4H-SiC in P63mc, Sc on Si's site next to Sc on Si's site, 4H polytype, charge -1, spin 1/2, on the quasi-cubic site of Si and the quasi-cubic site of Si, about C1 symmetry, nucleus: Si with 4 C at 1.81 to 1.89 Å, 1.81 Å from the atom with the most spin, mean of 2 alike by PBEsol on HSE06 geometries => net spin on the atom (in its Voronoi cell) 0.007 electrons
monoclinic ZrO₂ in #14, (Si_Zr–N_O) defect complex, charge +2, spin 1/2, on the O site with 3 Zr at a mean 2.09 Å, about C1 symmetry, nucleus: Si with 4 O at 1.71 to 1.79 Å and 1 N at 1.84 Å, part of the defect, 1.84 Å from the atom with the most spin by HSE06 hybrid DFT => net spin on the atom (in its Voronoi cell) -0.002 electrons, net s spin on the atom (in its PAW sphere) -0.003 electrons, net p spin on the atom (in its PAW sphere) -0.005 electrons, net d spin on the atom (in its PAW sphere) 0.001 electrons
HfO2 in Pca21, Al on Hf's site next to a vacancy of O, charge +2, spin 1/2, on the O site with 4 Hf at a mean 2.18 Å, about C1 symmetry, nucleus: Hf with 7 O at 2.05 to 2.28 Å, 3.7 Å from the atom with the most spin by HSE06 hybrid DFT (remark: the electron may be partly the host's own) => net spin on the atom (in its Voronoi cell) -0.001 electrons, net d spin on the atom (in its PAW sphere) -0.001 electrons
diamond-cubic Ge in #227, (Si_Ge–S_Ge) defect complex, at the measured lattice, charge +1, spin 1/2, about Cs symmetry, nucleus: Ge with 4 Ge at 2.44 to 2.45 Å, 3.92 Å from the atom with the most spin, mean of 2 alike by HSE06 hybrid DFT => net spin on the atom (in its Voronoi cell) 0.031 electrons, net s spin on the atom (in its PAW sphere) 0.005 electrons, net p spin on the atom (in its PAW sphere) 0.011 electrons, net d spin on the atom (in its PAW sphere) 0.002 electrons
zinc-blende InP in F-43m, O on P's site next to S on P's site, charge +1, spin 1/2, about Cs symmetry, nucleus: In with 4 P at 2.55 to 2.58 Å, 7.05 Å from the atom with the most spin, mean of 2 alike by DD-PBE0 on HSE06 geometries (remark: this charge is never the stable one) => net spin on the atom (in its Voronoi cell) 0.007 electrons
rocksalt MgO, (Ti_Mg–F_O) defect complex, charge +1, spin 1, about C4v symmetry, nucleus: Ti with 5 O at 2.13 to 2.16 Å and 1 F at 2.24 Å, part of the defect and with the most spin by PBEsol on HSE06 geometries => net spin on the atom (in its Voronoi cell) 1.609 electrons
zincblende GaP, (Si_Ga–O_P) defect complex, charge -1, spin 1/2, about C1 symmetry, nucleus: Ga with 3 P at 2.42 to 2.57 Å and 1 Ga at 2.81 Å, with the most spin by DD-PBE0 on HSE06 geometries (remark: this charge is never the stable one) => net spin on the atom (in its Voronoi cell) 0.166 electrons
diamond cubic Si in Fd-3m, Au on Si's site next to Sb on Si's site, charge +1, spin 1/2, about Cs symmetry, nucleus: Si with 4 Si at 2.35 to 2.37 Å, 7.81 Å from the atom with the most spin, mean of 2 alike by HSE06 hybrid DFT (remark: the ground state is unsure) => net spin on the atom (in its Voronoi cell) 0.017 electrons, net s spin on the atom (in its PAW sphere) 0.001 electrons, net p spin on the atom (in its PAW sphere) 0.007 electrons, net d spin on the atom (in its PAW sphere) 0.001 electrons
zincblende GaAs in #216, (V_As–Zn_Ga) defect complex, charge -1, spin 1/2, about Cs symmetry, nucleus: Ga with 4 As at 2.45 to 2.46 Å, 4.15 Å from the atom with the most spin by HSE06 hybrid DFT (remark: this charge is never the stable one) => net spin on the atom (in its Voronoi cell) 0.024 electrons, net s spin on the atom (in its PAW sphere) 0.008 electrons, net p spin on the atom (in its PAW sphere) 0.011 electrons, net d spin on the atom (in its PAW sphere) 0.003 electrons
hexagonal La2O3 in P-3m1, Al on La's site next to Y on La's site, charge -1, spin 1/2, about Cs symmetry, nucleus: Y with 7 O at 2.20 to 2.99 Å and 1 Al at 3.19 Å, part of the defect and with the most spin by HSE06 hybrid DFT => net spin on the atom (in its Voronoi cell) 0.109 electrons, net s spin on the atom (in its PAW sphere) 0.003 electrons, net p spin on the atom (in its PAW sphere) 0.010 electrons, net d spin on the atom (in its PAW sphere) 0.070 electrons, net f spin on the atom (in its PAW sphere) 0.003 electrons
w-AlN, (S_N–Mg_Al) defect complex, charge +1, spin 1/2, about Cs symmetry, nucleus: Al with 4 N at 1.87 to 1.90 Å, 1.9 Å from the atom with the most spin, mean of 2 alike by HSE06 hybrid DFT => net spin on the atom (in its Voronoi cell) -0.004 electrons, net s spin on the atom (in its PAW sphere) -0.003 electrons, net p spin on the atom (in its PAW sphere) -0.006 electrons, net d spin on the atom (in its PAW sphere) 0.003 electrons
sapphire (Al₂O₃), Nb_Al, charge +1, spin 1/2, about C1 symmetry, nucleus: Nb with 6 O at 1.90 to 2.09 Å, part of the defect and with the most spin by PBEsol on HSE06 geometries => net spin on the atom (in its Voronoi cell) 0.730 electrons
HfZrO₄ in #7, (Sc_Hf–F_O) defect complex, polar orthorhombic phase, Hf and Zr in alternate (001) planes, charge +1, spin 1/2, on the O site with 2 Hf and 1 Zr at a mean 2.11 Å, about C1 symmetry, nucleus: Sc with 6 O at 2.07 to 2.25 Å and 1 F at 2.15 Å, part of the defect, 2.25 Å from the atom with the most spin by DD-PBE0 on HSE06 geometries (remark: a lower, rearranged state exists) => net spin on the atom (in its Voronoi cell) -0.008 electrons
zincblende SiGe, (V_Si–Sn_Ge) defect complex, an ordered alloy, charge 0, spin 1, about C3v symmetry, nucleus: Si with 3 Ge at 2.39 to 2.44 Å and 1 Sn at 2.70 Å, 4.31 Å from the atom with the most spin, mean of 3 alike by PBEsol on HSE06 geometries (remark: the ground state is unsure; probably depends on the cell's size) => net spin on the atom (in its Voronoi cell) 0.055 electrons
α-GaN, (Mn_Ga–B_Ga) defect complex, charge -1, spin 5/2, about C1 symmetry, nucleus: Mn with 4 N at 2.07 to 2.12 Å, part of the defect and with the most spin by PBEsol on HSE06 geometries => net spin on the atom (in its Voronoi cell) 4.353 electrons
β-Si₃N₄ in #176, vanadium substitutional on Si, charge -1, spin 1, about Cs symmetry, nucleus: Si with 4 N at 1.68 to 1.75 Å, 2.95 Å from the atom with the most spin by HSE06 hybrid DFT => net spin on the atom (in its Voronoi cell) 0.004 electrons, net s spin on the atom (in its PAW sphere) 0.003 electrons, net p spin on the atom (in its PAW sphere) 0.002 electrons, net d spin on the atom (in its PAW sphere) 0.001 electrons